First-principles data

Task: estimate the DFT-r2SCAN result for Gd on Ga's site in wurtzite GaN (space group P63mc).
Answer: QTAIM charge of the Gd atom with the defect in the 0 charge state 1.88 e

Task: estimate the LAK on r²SCAN geometries result for a Ga atom (bonded to 4 O at 1.80 to 1.86 Å) in low-density a-InGaZnO₄ model with ρ = 4.75 g·cm⁻³ (defect-free, quenched sample 6) (remark: such values missed their lab check; a learned potential made the glass).
Answer: ⁷¹Ga C_Q 15.3 MHz

Q: What does optB88-vdW//rev-vdW-DF2 give for the step in which surface-bound Al(N(CH₃)₂)3 and NiCl₂ react to leave Al(N(CH₃)₂)3Cl and NiCl bound to the (110) face of NiAl terminated by aluminum and nickel (remark: this method puts whole depositions too far uphill)?
A: The surface reaction energy ΔE, each adsorbate in its own cell is 0.19 eV.

Task: estimate the PBE0-D3(BJ)//ωB97X-D3(BJ) result for the gas-phase dissociative ionization e⁻ + ZnEt(vinyl) → Zn(vinyl) + C2H5⁺ + 2 e⁻ (remark: not checked against measurements).
Answer: thermodynamic threshold energy at 0 K 10.93 eV

Q: What does PBEsol on HSE06 geometries give for Ti substituting for Hf in monoclinic HfO₂ (space group P2₁/c, no. 14) (charge -2, spin 1, about C1 symmetry, nucleus: O with 3 Hf at 2.10 to 2.18 Å and 1 Ti at 2.25 Å, 2.25 Å from the atom with the most spin) (remark: the sign means little, as η is near 1)?
A: The e²qQ/h for ¹⁷O is -0.53 MHz.

Task: estimate the harmonic transition-state theory on rev-vdW-DF2 result for the reaction MoO2(CH3C(O)CC(CH3)O)(acac)* → MoO2(acac)* + CH3C(O)CC(CH3)O* on Mo(110) (acac: acetylacetonate) (remark: this method missed its lab check on barriers; close to its periodic image, so may depend on the cell's size; the barrier may be too low, as DFT didn't follow the whole path; the barrier may be far too high, as the path may not begin at the reactant's lowest pose).
Answer: log10 k_fwd (s⁻¹) at 200 °C 6.0, log10 k_fwd (s⁻¹) at 300 °C 7.3 and log10 k_fwd (s⁻¹) at 400 °C 8.2

Task: estimate the harmonic transition-state theory on RPBE//rev-vdW-DF2 result for the bond scission of adsorbed CH₃CH that gives CH₃C* and H* on ruthenium (101̄5).
Answer: log10 k_fwd (s⁻¹) at 200 °C 10.2, log10 k_fwd (s⁻¹) at 300 °C 10.6, log10 k_fwd (s⁻¹) at 400 °C 11.0 and log10 of the reverse reaction rate per site in s⁻¹ at unit coverages and 300 °C 6.9

Task: estimate the optB88-vdW//rev-vdW-DF2 result for the surface reaction Ir(CO)₃(ads) + AlH₃Cl(ads) → IrH(CO)₃(ads) + AlH₂Cl(ads) on Ir(111) (remark: the same calculation in rev-vdW-DF2 missed its lab check; a bond is so stretched that an adsorbate may be little more than its pieces; an earlier saddle may be higher).
Answer: Ea relative to separately adsorbed reactants 0.37 eV

Task: estimate the DFT-r2SCAN result for a-Hf₀.₅Zr₀.₅O₂/a-SiO₂ interface with a nearby oxygen vacancy (3.1 Å into the amorphous SiO2 from interface 1, at a site bonded to 2 Si) (remark: one site in one model; a metastable level in HSE06; a nearby site is lower; a lower state of another sort isn't counted; not converged with the cell's size; the same calculation in HSE06 missed its lab check).
Answer: (+2/+1) charge transition level above the a-Hf₀.₅Zr₀.₅O₂ VBM 2.64 eV

Q: What does r²SCAN ΔSCF on r²SCAN+rVV10 geometries give for an O atom (in a molecule with no bond to the surface; bonded to C; accepting 2 H bonds from O) of intact adsorbed EtCOOH on α-cristobalite SiO2(101) with 4.9 single silanols per nm² (coverage 0.61 per nm²) (remark: its lab check passed, but had no case like this)?
A: The O 1s XPS binding energy referred to the vacuum level of the surface before adsorption and calibrated to a single measured peak is 537.99 eV, the O 1s core-level shift with respect to the substrate line is 0.02 eV, the ΔBE_initial(O 1s) vs. substrate peak is -0.01 eV and the final-state component of the O 1s CLS (referenced to the substrate line) is 0.03 eV.

Task: estimate the DFT-HSE06 result for wurtzite AlN co-doped with Be (16.7% of cation sites) and Si (16.7% of cation sites) (stress-free, one quasi-random Al32Be8Si8N48 cell, single domain) (remark: the same calculation in r2SCAN+rVV10 missed its lab check).
Answer: d33 piezoelectric coefficient 4.3 pm/V, d31 piezoelectric coefficient -1.6 pm/V, d15 piezoelectric coefficient -1.5 pm/V and thin-film piezoelectric coefficient d33,f along c, substrate-clamped 3.38 pm/V

Task: estimate the CCSD(T)//ωB97X-D3(BJ) result for gas-phase HfF(NH₂) fragmenting into Hf(NH₂) and atomic fluorine (remark: not checked against measurements; the spin-orbit correction may lower a closed shell slightly too much).
Answer: bond strength (BDE, 0 K) 6.92 eV